Simulation summary

Calculations on Ba3 Hg8 Sn3 in C2/m with r²SCAN yield a formation energy of -0.46 eV atom⁻¹.
Calculations on RuSb16Si16Te47 in P1 with r2SCAN+rVV10 yield a density of 5.61 g/cm³, an E_hull (compound itself excluded from the hull) of 42 meV/atom, an E_coh of 3.19 eV atom⁻¹ and a density of states at the Fermi level of 0.16 per eV per atom.